Computed values

a collision-limit estimate on r2SCAN-D4//PBE0-D3(BJ) gives the gas-phase reaction SeEt2 → SeEt + Et (remark: not checked against measurements) a log10 of an upper bound on the high-pressure rate constant in s⁻¹ (200 °C) of -6.9, a log10 of an upper bound on the high-pressure rate constant in s⁻¹ (300 °C) of -2.2 and a log10 of an upper bound on the high-pressure rate constant in s⁻¹ (400 °C) of 1.1.
a collision-limit estimate on PBE0-D3(BJ) predicts that the gas-phase reaction [ScCl3]2 → 2 ScCl3 (remark: not checked against measurements) has a log10 of an upper bound on the high-pressure rate constant in s⁻¹ (200 °C) of -3.2, a log10 of an upper bound on the high-pressure rate constant in s⁻¹ (300 °C) of 0.6 and a log10 of an upper bound on the high-pressure rate constant in s⁻¹ (400 °C) of 3.3.
a collision-limit estimate on PBE0-D3(BJ) gives the gas-phase reaction Ru(acac)2(CO)2 → Ru(acac)(CO)2 + acac (acac: acetylacetonato) (remark: not checked against measurements) a log10 of an upper bound on the high-pressure rate constant in s⁻¹ (200 °C) of -10.8, a log10 of an upper bound on the high-pressure rate constant in s⁻¹ (300 °C) of -5.1 and a log10 of an upper bound on the high-pressure rate constant in s⁻¹ (400 °C) of -1.1.
a collision-limit estimate on r2SCAN-D4//PBE0-D3(BJ) gives the gas-phase reaction W(NEt2)6 → W(NEt2)5 + NEt2 (remark: not checked against measurements) a log10 of an upper bound on the high-pressure rate constant in s⁻¹ (200 °C) of 3.2, a log10 of an upper bound on the high-pressure rate constant in s⁻¹ (300 °C) of 6.6 and a log10 of an upper bound on the high-pressure rate constant in s⁻¹ (400 °C) of 8.9.
a collision-limit estimate on CCSD(T)//PBE0-D3(BJ) predicts that the gas-phase reaction MoCl4(NH2) → MoCl4 + NH2 (remark: not checked against measurements) has a log10 of an upper bound on the high-pressure rate constant in s⁻¹ (200 °C) of -5.7, a log10 of an upper bound on the high-pressure rate constant in s⁻¹ (300 °C) of -1.6 and a log10 of an upper bound on the high-pressure rate constant in s⁻¹ (400 °C) of 1.3.
a collision-limit estimate on r2SCAN-D4//PBE0-D3(BJ) gives the gas-phase reaction Co(vtms)(CO)2(NO) → Co(CO)2(NO) + SiMe3(vinyl) (vtms: vinyltrimethylsilane) (remark: not checked against measurements; the functionals disagree widely; the program warned about an electronic state) a log10 of an upper bound on the high-pressure rate constant in s⁻¹ (200 °C) of 3.9, a log10 of an upper bound on the high-pressure rate constant in s⁻¹ (300 °C) of 6.7 and a log10 of an upper bound on the high-pressure rate constant in s⁻¹ (400 °C) of 8.7.
a collision-limit estimate on CCSD(T)//PBE0-D3(BJ) gives the gas-phase reaction Mg(NHMe)2 → Mg(NHMe) + NHMe (remark: not checked against measurements) a log10 of an upper bound on the high-pressure rate constant in s⁻¹ (200 °C) of -15.9, a log10 of an upper bound on the high-pressure rate constant in s⁻¹ (300 °C) of -9.9 and a log10 of an upper bound on the high-pressure rate constant in s⁻¹ (400 °C) of -5.6.
a collision-limit estimate on PBE0-D3(BJ) gives the gas-phase reaction PdI2 → PdI + I (remark: not checked against measurements) a log10 of an upper bound on the high-pressure rate constant in s⁻¹ (200 °C) of -2.8, a log10 of an upper bound on the high-pressure rate constant in s⁻¹ (300 °C) of 0.5 and a log10 of an upper bound on the high-pressure rate constant in s⁻¹ (400 °C) of 2.7.
a collision-limit estimate on ωB97M(2)//PBE0-D3(BJ) gives the gas-phase reaction BiH2 → BiH + H (remark: not checked against measurements; spin-orbit coupling is treated only roughly) a log10 of an upper bound on the high-pressure rate constant in s⁻¹ (200 °C) of -7.4, a log10 of an upper bound on the high-pressure rate constant in s⁻¹ (300 °C) of -3.4 and a log10 of an upper bound on the high-pressure rate constant in s⁻¹ (400 °C) of -0.6.
a collision-limit estimate on CCSD(T)//PBE0-D3(BJ) gives the gas-phase reaction Se(SiMe3)Cl → SeCl + SiMe3 (remark: not checked against measurements) a log10 of an upper bound on the high-pressure rate constant in s⁻¹ (200 °C) of -18.3, a log10 of an upper bound on the high-pressure rate constant in s⁻¹ (300 °C) of -12.0 and a log10 of an upper bound on the high-pressure rate constant in s⁻¹ (400 °C) of -7.5.
a collision-limit estimate on ωB97M-V//PBE0-D3(BJ) gives the gas-phase reaction AsMe2Et → AsMe2 + Et (remark: not checked against measurements) a log10 of an upper bound on the high-pressure rate constant in s⁻¹ (200 °C) of -8.9, a log10 of an upper bound on the high-pressure rate constant in s⁻¹ (300 °C) of -3.9 and a log10 of an upper bound on the high-pressure rate constant in s⁻¹ (400 °C) of -0.5.
a collision-limit estimate on r2SCAN-D4//PBE0-D3(BJ) gives the gas-phase reaction SnCl4(SMe2) → SnCl4 + Me2S (remark: not checked against measurements) a log10 of an upper bound on the high-pressure rate constant in s⁻¹ (200 °C) of 11.9 and a log10 of an upper bound on the high-pressure rate constant in s⁻¹ (300 °C) of 12.9.